DFT results

Calculations on monoclinic CrK₃Pu₂Se₆ (C2/m) with r²SCAN+rVV10 yield an average QTAIM charge of K of 0.79 e, an average QTAIM charge of Cr of 1.30 e, an average QTAIM charge of Pu of 1.72 e and an average QTAIM charge of Se of -1.19 e.
Calculations on tetragonal Co₂FeGa (P4/mmm) with DFT-r2SCAN yield an average QTAIM charge of Co of -0.27 e, an average QTAIM charge of Fe of 0.34 e and an average QTAIM charge of Ga of 0.20 e.
Calculations on hexagonal Ga₃In₂Pd (P6₃/mmc) with DFT-r2SCAN yield an average QTAIM charge of Pd of -0.66 e, an average QTAIM charge of In of 0.33 e and an average QTAIM charge of Ga of 0.00 e.
Calculations on orthorhombic O₃PuSr (Pnma) with r²SCAN+U yield an average QTAIM charge of Sr of 1.61 e, an average QTAIM charge of Pu of 2.40 e and an average QTAIM charge of O of -1.34 e.
With DFT-r2SCAN, we obtain for Pd13Sb2 (P-1) an average QTAIM charge of Pd of -0.11 e and an average QTAIM charge of Sb of 0.74 e.
With DFT-r2SCAN, we obtain for cubic IrMn₂V (Fm3̄m) an average QTAIM charge of V of 0.82 e, an average QTAIM charge of Mn of 0.45 e and an average QTAIM charge of Ir of -1.73 e.
Calculations on HfNb8B12 (Immm) with DFT-r2SCAN yield an average QTAIM charge of Hf of 1.73 e, an average QTAIM charge of Nb of 1.17 e and an average QTAIM charge of B of -0.93 e.
Calculations on monoclinic wolframite-type CuO₄W with DFT-r2SCAN yield an average QTAIM charge of Cu of 1.32 e, an average QTAIM charge of W of 3.09 e and an average QTAIM charge of O of -1.10 e.
With DFT-r2SCAN, we obtain for tetragonal Al₂GaNi₃ (P4/mmm) an average QTAIM charge of Ni of -1.35 e, an average QTAIM charge of Ga of 0.28 e and an average QTAIM charge of Al of 1.88 e.
Calculations on trigonal Ga₂Si₂Sr (P3̄m1) with DFT-r2SCAN yield an average QTAIM charge of Sr of 1.36 e, an average QTAIM charge of Ga of 0.22 e and an average QTAIM charge of Si of -0.90 e.
Calculations on Ba2In2Si3O10S (Pca21) with DFT-r2SCAN yield an average QTAIM charge of Ba of 1.65 e, an average QTAIM charge of In of 1.91 e, an average QTAIM charge of Si of 3.31 e, an average QTAIM charge of O of -1.59 e and an average QTAIM charge of S of -1.14 e.
With DFT-r2SCAN, we obtain for Zr4Co3Ga16 (P4/mmm) an average QTAIM charge of Zr of 1.39 e, an average QTAIM charge of Co of -0.55 e and an average QTAIM charge of Ga of -0.24 e.
Calculations on monoclinic GaRh₂Y₂ (C2/c) with DFT-r2SCAN yield an average QTAIM charge of Y of 1.63 e, an average QTAIM charge of Rh of -1.49 e and an average QTAIM charge of Ga of -0.28 e.
Calculations on orthorhombic Co₃Cr₂Ni₃ (Pmmm) with DFT-r2SCAN yield an average QTAIM charge of Cr of 0.80 e, an average QTAIM charge of Co of -0.15 e and an average QTAIM charge of Ni of -0.38 e.
With r²SCAN+rVV10, we obtain for triclinic F₈GaRbSn₂ (P1̄) an average QTAIM charge of Rb of 0.91 e, an average QTAIM charge of Ga of 2.19 e, an average QTAIM charge of Sn of 1.61 e and an average QTAIM charge of F of -0.79 e.
With DFT-r2SCAN, we obtain for RhAl8 (I4/mmm) an average QTAIM charge of Rh of -3.03 e and an average QTAIM charge of Al of 0.38 e.
Calculations on tetragonal Ca₂InP₃Pt₇ (I4̄m2) with DFT-r2SCAN yield an average QTAIM charge of Ca of 1.45 e, an average QTAIM charge of Pt of -0.53 e, an average QTAIM charge of In of 1.10 e and an average QTAIM charge of P of -0.09 e.
Calculations on Ba2MnS3 (Cmcm) with r²SCAN+rVV10 yield an average QTAIM charge of Ba of 1.47 e, an average QTAIM charge of Mn of 1.09 e and an average QTAIM charge of S of -1.34 e.
With r²SCAN+rVV10, we obtain for monoclinic CuKScSe₃ (P2₁/m) an average QTAIM charge of K of 0.81 e, an average QTAIM charge of Cu of 0.41 e, an average QTAIM charge of Sc of 1.78 e and an average QTAIM charge of Se of -1.00 e.
With DFT-r2SCAN, we obtain for orthorhombic Al₄AuBa₂Pd (Amm2) an average QTAIM charge of Ba of 1.19 e, an average QTAIM charge of Pd of -2.93 e, an average QTAIM charge of Au of -3.09 e and an average QTAIM charge of Al of 0.91 e.
With r²SCAN+rVV10, we obtain for Ba2IrPdN (P4/mmm) an average QTAIM charge of Ba of 1.27 e, an average QTAIM charge of Ir of -0.18 e, an average QTAIM charge of Pd of -1.10 e and an average QTAIM charge of N of -1.27 e.
Calculations on Li6CaCeO6 (P-31c) with DFT-r2SCAN yield an average QTAIM charge of Li of 0.88 e, an average QTAIM charge of Ca of 1.52 e, an average QTAIM charge of Ce of 2.25 e and an average QTAIM charge of O of -1.51 e.
With DFT-r2SCAN, we obtain for orthorhombic BiO₄Sr₂ (Pbam) an average QTAIM charge of Sr of 1.58 e, an average QTAIM charge of Bi of 2.11 e and an average QTAIM charge of O of -1.32 e.
Calculations on monoclinic Be₂Cl₆KTl (C2/c) with r²SCAN+rVV10 yield an average QTAIM charge of K of 0.88 e, an average QTAIM charge of Tl of 0.78 e, an average QTAIM charge of Be of 1.72 e and an average QTAIM charge of Cl of -0.85 e.